formula & symmetry & system & functional & remark & result \\
\hline
gaseous bis(dimethylamino)silane (SiH2(NMe2)2) & - & Si atom (bonded to 2 H and 2 N), molecule in vacuo & r²SCAN+rVV10 & - & d_Si-H 1.49 Å; d_Si-N 1.71 Å \\
reaction AlCpCl* → Al(Cp)* + Cl* on Al/Co-terminated CoAl(110) & - & - & rev-vdW-DF2 & this method puts whole depositions too far uphill & ΔrE for separately adsorbed species 0.34 eV \\
F-terminated wurtzite ZnO(10-10) with 11.9 F/nm² & - & ligand transfer F* + Zn(CH3)2 → CH3* + ZnF(CH3), which hands CH3 to a top Zn atom (originally bonded to 4 F and 1 O), 1.34 nm² surface cell & rev-vdW-DF2//r²SCAN+rVV10 & r2SCAN+rVV10 missed its lab check on barriers; other bonds change too; the surface is metastable, as it has a lower form & activation energy from an intermediate 0.46 eV; ΔETS (relative to the separated reactants) -0.12 eV; backward barrier from an intermediate 0.78 eV; maximum energy climb along the path through desorption, from any state to a later one 1.27 eV \\
Ir(111) with a quarter monolayer of O adsorbed at fcc hollows in a (2×2) pattern & - & F atom (bonded to Mo; one of 4 alike) of intact adsorbed MoF6, adsorption density 0.98 nm⁻² & r²SCAN ΔSCF on r²SCAN+rVV10 geometries & not checked against measurements; partly dissociated, with a bond stretched by over 18%; a bond of the surface opens & F 1s XPS chemical shift referenced to F bonded to Mo in the free MoF6 molecule after addition of the adsorbate-free surface's work function -4.50 eV; initial-state part of BE(F 1s) + Φ(adsorbate-free surface) − BE(1s of Mo-bonded F in MoF6 gas) -2.26 eV; F 1s BE shift due to final-state effects, referenced to F bound to Mo in MoF6 vapor (WF of the adsorbate-free surface added to the BE) -2.24 eV \\
third intermediate in the aqueous cleavage of the Si-Si bond of Si(OH)3-SiH3 (a cluster model of silicon) by HF2⁻ with NH4⁺ & - & 3 further explicit waters, etchant at 1 mol/L, its parts already together, associative path; at this point: with the bond broken and a new group on the center & B3LYP-D4/C-PCM & - & interatomic distance r(Si-Si) for the bond to the departing group 5.090 Å \\
amorphous gallium-zinc oxide (2:1 Ga:Zn) & - & O atom (bonded to 4 Ga; to 3 Ga without the defect; 2.56 Å from the defect) at interstitial H (charge -1; as a hydroxyl; nearest metals Ga at 2.5 Å, Ga at 2.5 Å, Zn at 2.9 Å, Ga at 3.0 Å and Ga at 3.2 Å) & HSE06 on r²SCAN geometries & such values missed their lab check; a learned potential made the glass; metals trap two of the electrons, and in HSE06 such forms are almost never as stable as charge +1; includes a lasting rearrangement of the glass & NQCC C_Q for ¹⁷O -2.57 MHz \\
isolated P⁰–As⁰ atom pair & - & state: lowest found, energy reference: free atoms & scalar-relativistic ωB97M-V & not checked against measurements & interaction energy at a separation of 1.1 Å 52.50 eV; interaction energy at a separation of 1.2 Å 33.01 eV; interaction energy at a separation of 1.3 Å 19.42 eV; interaction energy at a separation of 1.4 Å 10.12 eV; interaction energy at a separation of 1.5 Å 3.948 eV; interaction energy at a separation of 1.6 Å 0.008 eV \\
tungstenite (WS2) & P6_3/mmc & interstitial H (H_i), 2H polytype, at the measured lattice, charge -1, atom: W with 6 S at 2.37 to 2.71 Å, 4.2 Å from the defect & r²SCAN ΔSCF & such values missed their lab check, which had only other elements & W 4f core-level shift relative to the perfect crystal -1.06 eV; W 4f initial-state CLS vs. defect-free bulk -0.90 eV; final-state relaxation contribution to the W 4f BE shift from the perfect-lattice value -0.16 eV \\